Relaxed structures from a DFT study of an Al vacancy near the interface of SiO2 on the polar faces of Al0.25Ga0.75N

They can include metastable forms and reference structures, such as a clean host or a free molecule. Learned potentials proposed many of the starting structures, and made any amorphous part.

A periodic cell (Al19Ga59H6N75O73Si33, charge +2, net moment 1 μB), relaxed in r2SCAN:
265
Lattice="11.4786 0 0 -0.4415 11.4701 0 0.8757 -0.6175 24.9292" pbc="T T T"
N 2.298 8.828 0.425
N 8.499 7.161 0.486
N 4.626 11.058 0.558
N 9.413 4.143 0.675
N 6.244 4.881 0.734
N 3.293 5.706 0.704
N 0.16 6.434 0.682
N 5.426 7.923 0.676
N 1.035 3.388 0.835
N 10.759 9.552 0.828
N 7.792 10.315 0.849
N 1.882 0.411 0.852
N 10.383 1.13 0.918
N 7.234 1.903 0.851
N 4.136 2.691 0.932
Ga 8.036 5.386 1.211
Ga 1.919 7.025 1.225
Ga 10.304 7.704 1.194
Ga 4.087 9.301 1.161
Al 1.055 10.063 1.247
Ga 6.791 0.085 1.298
Ga 3.745 0.843 1.268
Ga 11.16 4.692 1.316
Al 5.019 6.157 1.335
Ga 7.227 8.506 1.265
Al 0.602 1.651 1.439
Ga 9.023 2.383 1.386
Ga 2.787 3.964 1.397
Al 9.503 10.853 1.403
Ga 5.911 3.157 1.472
N 8.048 5.439 3.223
N 1.972 7.015 3.228
N 10.293 7.726 3.196
N 4.095 9.241 3.176
N 1.1 9.991 3.178
N 6.776 0.104 3.272
N 3.728 0.86 3.261
N 0.637 1.647 3.313
N 8.982 2.404 3.345
N 2.81 3.99 3.341
N 11.177 4.691 3.279
N 5.006 6.21 3.253
N 7.171 8.489 3.267
N 9.468 10.803 3.293
N 5.912 3.202 3.396
Al 5.391 7.998 3.746
Al 3.245 5.743 3.848
Ga 0.176 6.481 3.849
Ga 8.552 7.197 3.812
Al 2.375 8.766 3.841
Ga 10.799 9.506 3.843
Ga 7.681 10.324 3.817
Ga 1.959 0.328 3.858
Ga 10.341 1.134 3.91
Ga 7.215 1.881 3.946
Ga 4.122 2.65 3.922
Ga 1.038 3.435 3.93
Ga 9.406 4.204 3.907
Al 6.332 4.966 3.865
Ga 4.572 11.033 3.875
N 5.391 8.041 5.689
N 1.951 0.341 5.819
N 6.345 4.979 5.787
N 3.221 5.761 5.771
N 0.188 6.463 5.846
N 8.541 7.244 5.834
N 2.4 8.743 5.768
N 10.784 9.518 5.81
N 4.612 11.022 5.848
N 10.33 1.121 5.86
N 7.197 1.851 5.901
N 4.123 2.658 5.879
N 1.004 3.453 5.874
N 9.446 4.227 5.875
N 7.638 10.339 5.854
Ga 7.177 8.527 6.019
Ga 5.001 6.248 6.283
Ga 8.991 2.402 6.443
Ga 2.789 3.962 6.44
Al 11.196 4.708 6.443
Al 1.933 7.005 6.396
Al 4.122 9.281 6.407
Ga 9.463 10.793 6.428
Al 6.754 0.103 6.46
Ga 3.712 0.842 6.48
Ga 0.637 1.627 6.46
Ga 5.897 3.194 6.467
Ga 8.088 5.465 6.498
Ga 10.328 7.758 6.45
Ga 1.076 10.034 6.464
N 11.201 4.689 8.338
N 1.959 6.977 8.304
N 4.14 9.259 8.271
N 6.762 0.128 8.37
N 3.709 0.888 8.44
N 0.684 1.59 8.412
N 8.985 2.385 8.376
N 5.87 3.295 8.441
N 2.846 3.952 8.385
N 5.071 6.425 8.407
N 10.29 7.79 8.419
N 1.08 10.088 8.437
N 9.474 10.776 8.376
N 8.037 5.475 8.475
N 5.501 7.553 8.748
Ga 10.367 1.141 8.996
Ga 7.201 1.965 9.045
Al 4.127 2.683 8.958
Ga 1.056 3.402 9.043
Ga 9.464 4.137 9.03
Ga 0.186 6.471 8.963
Ga 2.439 8.763 8.966
Al 1.99 0.365 9.063
Ga 3.188 5.695 9.11
Ga 10.818 9.56 9.14
Ga 7.759 10.641 9.125
Ga 4.569 10.97 9.06
Al 6.394 4.928 9.235
Ga 8.778 7.032 9.278
N 4.092 2.746 10.791
N 10.302 1.114 10.894
N 9.436 4.123 10.933
N 0.171 6.516 10.883
N 2.387 8.7 10.894
N 7.691 10.28 10.932
N 2 0.403 11.008
N 7.253 1.928 10.985
N 0.998 3.33 10.976
N 3.214 5.741 11.048
N 4.531 11.019 11.036
N 6.312 4.96 11.137
N 8.541 7.258 11.108
N 10.844 9.597 11.127
Al 1.892 6.985 11.289
Ga 3.81 1.01 11.524
Ga 11.211 4.689 11.546
Ga 6.759 0.123 11.562
Al 0.568 1.559 11.572
Al 9.029 2.378 11.575
Ga 5.808 3.095 11.633
Ga 1.222 10.07 11.649
Ga 2.756 3.901 11.688
Ga 8.155 5.394 11.735
N 5.323 8.104 11.707
Ga 9.449 10.833 11.658
Ga 10.366 7.777 11.822
Ga 7.146 8.534 11.792
Al 3.969 9.327 11.779
Ga 4.975 6.269 11.967
O 5.08 1.969 13.04
O 11.747 1.029 13.201
H 2.759 3.784 13.202
O 2.612 9.79 13.152
O 7 -0.085 13.304
O 9.336 2.187 13.261
O 11.41 5.168 13.273
H 10.592 7.85 13.329
O 8.727 5.25 13.413
O 7.777 8.956 13.466
O 4.9 5.787 13.732
O 9.143 11.101 13.723
Si 10.333 1.152 13.986
Si 7.572 10.418 14.082
Si 10.12 5.244 14.234
O 3.283 7.67 14.541
Si 5.215 2.282 14.664
Si 3.003 9.254 14.702
O 6.428 3.383 14.764
O 4.409 10.011 14.894
Si 4.079 6.313 15.019
O 3.752 2.772 15.139
O 10.112 6.563 15.2
O 10.2 4.006 15.252
O 2.888 5.255 15.366
O 5.594 0.995 15.545
O 10.619 1.468 15.533
O 6.933 10.472 15.573
O 1.166 3.186 15.746
Si 2.685 3.734 15.888
O 7.758 5.599 15.882
O 1.913 9.5 15.859
Si 5.37 10.898 15.854
Si 11.078 2.951 16.077
Si 7.129 4.084 16.068
Si 8.948 6.673 16.309
O 4.992 6.605 16.366
O 8.638 8.268 16.536
O 10.929 9.643 16.651
O 8.142 3.03 16.759
O 5.905 4.288 17.112
Si 0.968 9.371 17.191
O 4.866 10.561 17.339
O 3.009 3.711 17.447
Si 9.483 9.391 17.367
O 10.615 3.067 17.63
O 8.629 10.748 17.639
Si 5.566 5.77 17.677
O 9.456 6.167 17.762
O 1.064 7.909 17.924
Si 9.051 2.971 18.114
O 1.429 10.516 18.262
O 6.904 6.282 18.49
Si 3.128 4.586 18.783
O 4.383 5.615 18.754
Si 5.359 -0.46 18.896
O 8.86 1.586 18.899
Si 8.409 5.781 18.941
O 9.89 8.906 18.864
Si 8.466 0.031 18.969
O 1.817 5.516 18.969
O 4.482 0.894 19.115
O 8.552 4.168 19.102
O 6.891 -0.088 19.152
Si 1.378 7.04 19.281
Si 1.676 -0.382 19.782
O 4.434 9.724 19.779
O 3.377 3.433 19.873
O 2.096 1.166 19.983
O 2.601 7.789 20.027
Si 3.576 1.847 20.088
Si 9.949 9.838 20.201
O 11.18 10.875 20.211
O 8.885 6.506 20.302
O 11.572 6.868 20.277
O 8.643 10.769 20.281
Si 3.262 9.096 20.708
O 2.134 10.25 20.833
Si 10.184 7.122 21.052
O 10.044 8.712 21.342
O 4.338 1.877 21.512
O 5.817 -0.261 22.048
O 3.652 8.663 22.239
Si 5.265 1.142 22.577
O 10.119 6.445 22.564
O 6.166 8.622 23.142
O 5.354 4.16 23.225
O 1.547 7.306 23.23
O 11.496 4.245 23.271
O 2.755 4.691 23.328
O 6.46 1.915 23.371
O 10.186 1.892 23.381
O 8.792 4.102 23.387
O 7.407 6.233 23.388
O 1.563 0.883 23.485
O 4.692 6.592 23.526
Si 2.691 8.376 23.525
Ga 6.032 10.362 23.48
O 8.216 -0.573 23.58
Ga 1.189 5.562 23.638
O 8.736 8.309 23.589
O 10.357 10.332 23.635
O 4.157 0.61 23.729
Ga 7.028 3.697 23.693
Si 8.965 6.72 23.662
O 1.986 9.851 23.678
Ga 11.297 0.584 23.849
Si 10.219 3.441 23.778
Si 4.208 5.06 23.821
Si 6.16 7.22 23.813
Si 2.726 -0.065 24.013
Si 8.879 9.841 23.992
H 1.935 2.758 24.737
H 11.58 9.029 24.735
H 8.078 1.267 24.753
H 5.111 2.122 24.847

A periodic cell (Al19Ga59H6N75O73Si33, charge +1, net moment 2 μB), relaxed in r2SCAN:
265
Lattice="11.4786 0 0 -0.4415 11.4701 0 0.8757 -0.6175 24.9292" pbc="T T T"
N 2.296 8.824 0.439
N 8.493 7.161 0.485
N 4.623 11.049 0.572
N 9.406 4.141 0.674
N 6.24 4.881 0.738
N 3.293 5.703 0.711
N 0.157 6.431 0.691
N 5.42 7.92 0.676
N 1.032 3.382 0.84
N 10.753 9.55 0.832
N 7.788 10.312 0.836
N 1.876 0.405 0.857
N 10.376 1.122 0.919
N 7.229 1.895 0.853
N 4.132 2.687 0.938
Ga 8.033 5.389 1.233
Ga 1.916 7.018 1.244
Ga 10.294 7.7 1.214
Ga 4.092 9.288 1.193
Ga 6.795 0.076 1.32
Ga 3.742 0.839 1.282
Ga 11.154 4.687 1.327
Ga 7.221 8.503 1.288
Al 1.048 10.057 1.262
Al 0.594 1.646 1.448
Ga 9.017 2.379 1.393
Ga 2.784 3.961 1.411
Al 5.019 6.16 1.358
Al 9.49 10.845 1.42
Ga 5.91 3.155 1.482
N 8.043 5.438 3.225
N 1.97 7.007 3.235
N 10.283 7.717 3.2
N 7.165 8.479 3.247
N 4.107 9.223 3.211
N 1.098 9.983 3.186
N 6.78 0.089 3.277
N 3.723 0.855 3.267
N 0.629 1.639 3.316
N 8.979 2.399 3.344
N 2.808 3.989 3.349
N 11.173 4.684 3.28
N 5.009 6.212 3.267
N 9.453 10.792 3.298
N 5.912 3.195 3.399
Al 5.426 7.984 3.826
Al 2.373 8.755 3.846
Ga 1.952 0.323 3.863
Ga 10.329 1.119 3.919
Ga 4.123 2.65 3.93
Ga 1.033 3.43 3.936
Ga 9.397 4.203 3.914
Al 6.33 4.964 3.889
Al 3.255 5.742 3.877
Ga 0.167 6.476 3.859
Ga 8.527 7.209 3.859
Ga 10.785 9.497 3.85
Ga 7.668 10.28 3.879
Ga 4.578 11.031 3.876
Ga 7.215 1.869 3.953
N 1.946 0.338 5.822
N 6.344 4.965 5.788
N 3.223 5.756 5.783
N 0.192 6.451 5.847
N 8.54 7.233 5.817
N 5.416 8.026 5.769
N 2.392 8.737 5.775
N 10.777 9.511 5.81
N 7.629 10.323 5.843
N 4.608 11.026 5.848
N 10.326 1.112 5.862
N 7.199 1.838 5.9
N 4.121 2.655 5.882
N 0.999 3.443 5.875
N 9.448 4.214 5.872
Al 4.126 9.274 6.347
Ga 8.989 2.397 6.448
Ga 2.783 3.961 6.442
Al 11.19 4.698 6.445
Ga 5.009 6.232 6.415
Al 1.931 6.988 6.404
Ga 10.312 7.74 6.448
Ga 7.195 8.51 6.396
Ga 1.059 10.03 6.447
Ga 9.435 10.783 6.436
Al 6.769 0.088 6.467
Ga 3.707 0.845 6.467
Ga 0.624 1.622 6.464
Ga 5.908 3.187 6.474
Ga 8.087 5.462 6.504
N 3.986 9.445 8.237
N 11.197 4.675 8.339
N 1.947 6.973 8.322
N 7.425 8.549 8.319
N 6.768 0.108 8.383
N 3.68 0.902 8.436
N 0.66 1.58 8.417
N 8.99 2.387 8.377
N 5.882 3.222 8.445
N 2.808 3.92 8.389
N 5.016 5.97 8.362
N 10.301 7.768 8.411
N 1.064 10.097 8.431
N 9.452 10.78 8.385
N 8.053 5.442 8.476
Al 4.125 2.691 8.943
Ga 10.325 1.111 8.978
Ga 7.229 1.908 9.029
Ga 1.034 3.391 9.037
Ga 9.44 4.163 9.02
Ga 0.141 6.462 8.952
Ga 2.357 8.752 8.966
Ga 7.675 10.325 9.027
Al 1.966 0.375 9.052
Ga 3.243 5.686 9.054
Ga 8.558 7.206 9.133
Ga 10.776 9.541 9.081
Ga 4.58 11.088 9.07
Al 6.377 4.917 9.172
N 4.095 2.742 10.782
N 10.305 1.121 10.886
N 9.443 4.113 10.934
N 0.179 6.501 10.879
N 2.398 8.704 10.903
N 7.688 10.279 10.942
N 1.999 0.401 11.008
N 7.263 1.915 10.986
N 1 3.32 10.986
N 3.227 5.741 11.036
N 4.537 11.024 11.048
N 6.322 4.943 11.127
N 8.537 7.247 11.069
N 10.828 9.585 11.087
Al 1.896 6.968 11.246
Ga 3.807 1.023 11.531
Ga 11.208 4.681 11.538
Ga 6.799 0.115 11.553
Al 0.556 1.552 11.571
Al 9.033 2.378 11.567
Ga 5.826 3.077 11.598
Ga 1.167 10.072 11.594
Ga 9.438 10.842 11.569
Ga 2.751 3.895 11.664
Ga 8.176 5.406 11.689
Ga 10.353 7.745 11.762
N 5.331 8.104 11.795
Ga 7.279 8.552 11.787
Al 3.895 9.413 11.834
Ga 4.963 6.149 11.927
O 5.062 1.969 13.037
O 11.728 0.982 13.193
H 2.806 3.822 13.184
O 2.622 9.804 13.174
O 6.949 -0.095 13.315
O 9.324 2.159 13.258
O 11.397 5.154 13.273
H 10.555 7.856 13.276
O 8.706 5.258 13.396
O 7.647 8.926 13.536
O 4.954 5.895 13.734
O 9.104 11.072 13.75
Si 10.313 1.114 13.978
Si 7.535 10.429 14.096
Si 10.096 5.244 14.214
O 3.277 7.691 14.565
Si 5.196 2.284 14.654
Si 3 9.273 14.726
O 6.399 3.396 14.765
O 4.413 10.015 14.91
Si 4.093 6.345 15.026
O 3.729 2.767 15.134
O 10.166 4.007 15.242
O 10.099 6.561 15.19
O 2.92 5.26 15.333
O 10.622 1.466 15.518
O 5.57 1.011 15.561
O 6.923 10.505 15.601
O 1.149 3.221 15.727
Si 2.675 3.748 15.871
O 7.744 5.603 15.885
O 1.909 9.523 15.877
Si 5.362 10.918 15.872
Si 11.06 2.957 16.051
Si 7.115 4.088 16.064
Si 8.942 6.674 16.301
O 4.993 6.623 16.381
O 8.634 8.271 16.537
O 10.926 9.647 16.656
O 8.121 3.027 16.755
O 5.894 4.296 17.114
Si 0.96 9.38 17.205
O 2.994 3.739 17.432
Si 9.478 9.393 17.369
O 4.846 10.569 17.351
O 10.603 3.066 17.609
O 8.628 10.751 17.64
Si 5.565 5.776 17.686
O 9.451 6.169 17.754
O 1.062 7.916 17.931
Si 9.043 2.971 18.101
O 1.421 10.525 18.274
O 6.903 6.285 18.496
Si 3.122 4.592 18.78
O 4.378 5.62 18.759
Si 5.352 -0.459 18.91
O 8.853 1.589 18.891
Si 8.411 5.782 18.939
O 9.886 8.911 18.865
Si 8.463 0.033 18.969
O 1.814 5.523 18.974
O 6.887 -0.089 19.149
O 4.476 0.895 19.125
O 8.55 4.169 19.09
Si 1.373 7.046 19.291
Si 1.672 -0.378 19.798
O 4.431 9.723 19.79
O 3.373 3.431 19.859
O 2.092 1.17 19.996
O 2.598 7.795 20.031
Si 3.574 1.849 20.101
Si 9.945 9.839 20.207
O 11.174 10.877 20.218
O 8.887 6.506 20.297
O 11.567 6.87 20.281
O 8.639 10.772 20.28
Si 3.26 9.097 20.725
O 2.132 10.251 20.84
Si 10.18 7.118 21.063
O 10.043 8.71 21.339
O 4.341 1.883 21.517
O 5.804 -0.267 22.062
O 3.65 8.656 22.247
Si 5.26 1.141 22.591
O 10.108 6.441 22.566
O 6.157 8.618 23.14
O 5.351 4.161 23.226
O 1.555 7.298 23.232
O 11.488 4.253 23.269
O 2.754 4.685 23.334
O 6.456 1.916 23.373
O 10.196 1.895 23.373
O 8.785 4.091 23.377
O 7.401 6.233 23.391
O 1.558 0.87 23.482
O 4.684 6.59 23.529
Si 2.696 8.367 23.544
Ga 6.025 10.355 23.501
O 8.21 -0.578 23.564
O 8.733 8.311 23.572
O 10.347 10.333 23.613
O 4.146 0.616 23.733
Ga 7.024 3.701 23.712
Ga 1.189 5.556 23.659
Si 8.957 6.724 23.673
O 1.993 9.846 23.677
Si 10.214 3.442 23.782
Si 4.206 5.057 23.834
Si 6.153 7.219 23.823
Ga 11.291 0.579 23.861
Si 2.72 -0.07 24.023
Si 8.873 9.841 23.99
H 1.935 2.753 24.743
H 11.573 9.027 24.74
H 8.07 1.255 24.756
H 5.104 2.119 24.854

A periodic cell (Al19Ga59H6N75O73Si33, charge -1, net moment 2 μB), relaxed in r2SCAN:
265
Lattice="11.4786 0 0 -0.4415 11.4701 0 0.8757 -0.6175 24.9292" pbc="T T T"
N 2.292 8.83 0.427
N 8.493 7.166 0.478
N 4.622 11.052 0.566
N 9.403 4.144 0.665
N 6.239 4.882 0.727
N 3.291 5.704 0.701
N 0.155 6.433 0.685
N 5.42 7.922 0.667
N 1.873 0.405 0.849
N 7.228 1.898 0.846
N 1.029 3.382 0.837
N 10.752 9.555 0.825
N 7.787 10.317 0.823
N 10.374 1.124 0.914
N 4.13 2.687 0.932
Ga 8.031 5.393 1.24
Ga 10.294 7.705 1.223
Ga 4.09 9.291 1.201
Ga 6.793 0.08 1.33
Ga 3.74 0.84 1.296
Ga 11.151 4.689 1.334
Ga 1.915 7.02 1.251
Ga 7.218 8.508 1.294
Al 1.047 10.058 1.274
Ga 9.013 2.383 1.401
Ga 2.783 3.962 1.417
Al 5.017 6.162 1.36
Al 9.487 10.847 1.427
Al 0.592 1.646 1.456
Ga 5.907 3.157 1.486
N 8.037 5.439 3.219
N 1.967 7.007 3.226
N 10.278 7.718 3.195
N 7.161 8.481 3.236
N 4.102 9.224 3.193
N 1.096 9.982 3.183
N 6.776 0.091 3.271
N 3.72 0.854 3.263
N 0.626 1.638 3.316
N 8.975 2.4 3.34
N 2.804 3.989 3.344
N 11.168 4.685 3.276
N 5.004 6.211 3.255
N 9.449 10.793 3.294
N 5.907 3.197 3.393
Al 5.419 7.986 3.837
Ga 1.951 0.321 3.883
Ga 10.324 1.118 3.934
Ga 4.12 2.648 3.945
Ga 1.03 3.43 3.948
Ga 9.391 4.204 3.927
Al 6.322 4.967 3.902
Al 3.253 5.743 3.888
Ga 0.163 6.478 3.873
Ga 8.52 7.212 3.871
Al 2.374 8.755 3.863
Ga 10.781 9.498 3.867
Ga 7.662 10.28 3.895
Ga 4.574 11.026 3.897
Ga 7.209 1.87 3.965
N 5.409 8.028 5.743
N 1.941 0.334 5.823
N 6.335 4.968 5.787
N 3.217 5.755 5.778
N 0.183 6.45 5.843
N 8.53 7.234 5.812
N 2.389 8.73 5.766
N 10.77 9.511 5.81
N 7.623 10.323 5.839
N 4.607 11.025 5.839
N 10.318 1.11 5.863
N 7.193 1.842 5.898
N 4.115 2.652 5.881
N 0.993 3.442 5.874
N 9.441 4.213 5.871
Ga 5.003 6.25 6.446
Al 1.929 6.989 6.418
Ga 7.169 8.508 6.419
Al 4.126 9.271 6.431
Al 6.76 0.087 6.479
Ga 3.708 0.834 6.495
Ga 0.618 1.617 6.478
Ga 8.981 2.396 6.466
Ga 5.899 3.193 6.495
Ga 2.782 3.964 6.461
Al 11.183 4.697 6.457
Ga 8.074 5.466 6.52
Ga 10.298 7.741 6.465
Ga 1.064 10.018 6.471
Ga 9.425 10.777 6.458
N 4.059 9.363 8.248
N 11.184 4.671 8.339
N 1.931 6.966 8.319
N 7.401 8.543 8.319
N 6.758 0.111 8.376
N 3.669 0.908 8.444
N 0.645 1.577 8.418
N 8.978 2.385 8.385
N 2.8 3.921 8.393
N 5.01 5.981 8.363
N 10.282 7.764 8.413
N 1.047 10.085 8.429
N 9.436 10.777 8.394
N 5.873 3.222 8.451
N 8.041 5.44 8.477
Ga 2.433 8.763 8.934
Al 1.956 0.358 9.042
Ga 10.311 1.104 8.992
Ga 7.207 1.896 9.041
Al 4.114 2.685 8.953
Ga 1.03 3.39 9.041
Ga 9.424 4.165 9.031
Ga 0.134 6.467 8.954
Ga 7.643 10.308 9.034
Ga 4.559 10.994 9.032
Ga 3.251 5.698 9.062
Ga 10.776 9.538 9.087
Al 6.352 4.935 9.185
Ga 8.526 7.215 9.152
N 4.084 2.732 10.794
N 10.296 1.115 10.9
N 9.434 4.111 10.942
N 0.163 6.493 10.878
N 2.377 8.692 10.875
N 7.672 10.273 10.942
N 1.973 0.385 10.993
N 7.253 1.91 10.99
N 0.991 3.314 10.981
N 3.211 5.724 11.039
N 4.526 11.015 11.03
N 6.314 4.94 11.132
N 8.524 7.249 11.079
N 10.822 9.58 11.09
Al 1.889 6.965 11.209
Ga 6.776 0.1 11.543
Ga 3.788 0.984 11.458
Ga 11.203 4.679 11.529
Al 0.553 1.55 11.566
Al 9.017 2.375 11.57
Ga 5.818 3.089 11.604
Ga 1.188 10.04 11.586
Ga 9.413 10.819 11.55
Ga 2.75 3.902 11.671
Ga 8.158 5.413 11.69
N 5.326 8.092 11.698
Al 3.971 9.31 11.73
Ga 10.324 7.748 11.757
Ga 7.161 8.525 11.786
Ga 4.978 6.25 11.917
O 5.102 2.007 13.054
O 2.617 9.765 13.146
O 11.741 1.046 13.211
H 2.747 3.778 13.192
O 6.968 -0.083 13.313
O 9.32 2.19 13.268
O 11.395 5.125 13.278
H 10.586 7.838 13.264
O 8.702 5.258 13.408
O 7.732 8.947 13.503
O 4.899 5.805 13.724
O 9.124 11.102 13.761
Si 10.314 1.141 13.971
Si 7.561 10.428 14.069
Si 10.095 5.243 14.209
O 3.302 7.686 14.614
Si 5.225 2.299 14.655
Si 3.007 9.268 14.683
O 6.431 3.405 14.799
O 4.392 10.047 14.917
Si 4.101 6.32 15.014
O 3.762 2.781 15.161
O 10.105 6.565 15.192
O 10.174 4.032 15.278
O 2.905 5.271 15.394
O 10.613 1.482 15.524
O 5.598 1.027 15.573
O 6.937 10.495 15.583
O 1.162 3.21 15.742
O 1.905 9.517 15.849
Si 5.381 10.925 15.845
Si 2.686 3.745 15.879
O 7.758 5.6 15.92
Si 11.07 2.962 16.054
Si 7.138 4.08 16.091
Si 8.956 6.676 16.303
O 5.025 6.587 16.374
O 8.637 8.27 16.549
O 10.925 9.658 16.661
O 8.15 3.021 16.782
O 5.933 4.273 17.166
Si 0.973 9.382 17.174
O 4.897 10.576 17.347
Si 9.478 9.399 17.367
O 2.995 3.709 17.45
O 10.632 3.063 17.626
Si 5.583 5.766 17.686
O 8.627 10.755 17.655
O 9.469 6.182 17.765
O 1.062 7.923 17.924
Si 9.075 2.973 18.119
O 1.438 10.525 18.252
O 6.914 6.284 18.517
Si 3.132 4.59 18.775
O 4.388 5.618 18.758
Si 5.371 -0.449 18.896
O 8.881 1.594 18.92
Si 8.427 5.789 18.943
O 9.885 8.913 18.865
Si 8.474 0.041 18.984
O 1.826 5.528 18.967
O 4.487 0.903 19.107
O 8.584 4.177 19.107
O 6.899 -0.067 19.183
Si 1.383 7.052 19.277
Si 1.684 -0.375 19.77
O 4.439 9.737 19.782
O 3.382 3.441 19.872
O 2.103 1.174 19.971
O 2.608 7.804 20.015
Si 3.585 1.854 20.085
Si 9.96 9.843 20.201
O 11.185 10.887 20.189
O 8.9 6.518 20.302
O 11.582 6.868 20.276
O 8.653 10.772 20.292
Si 3.268 9.105 20.714
O 2.137 10.257 20.822
Si 10.198 7.124 21.063
O 10.079 8.718 21.335
O 4.349 1.872 21.502
O 5.799 -0.277 22.07
O 3.649 8.657 22.236
Si 5.26 1.136 22.586
O 10.116 6.449 22.567
O 6.159 8.619 23.132
O 5.35 4.162 23.218
O 1.556 7.302 23.221
O 11.485 4.261 23.259
O 2.755 4.694 23.321
O 6.459 1.917 23.356
O 10.207 1.902 23.357
O 8.783 4.083 23.359
O 7.407 6.241 23.382
O 8.209 -0.576 23.546
O 1.557 0.873 23.472
O 4.689 6.589 23.517
Si 2.695 8.374 23.54
Ga 6.023 10.354 23.515
O 8.741 8.321 23.552
O 10.345 10.344 23.595
O 4.139 0.629 23.724
Ga 7.022 3.701 23.715
Ga 1.189 5.561 23.665
Si 8.962 6.736 23.672
O 1.996 9.855 23.653
Si 10.213 3.446 23.778
Si 4.206 5.059 23.831
Si 6.155 7.222 23.821
Ga 11.292 0.585 23.868
Si 2.718 -0.066 24.02
Si 8.874 9.85 23.983
H 8.07 1.256 24.75
H 1.931 2.751 24.741
H 11.574 9.031 24.734
H 5.097 2.117 24.849
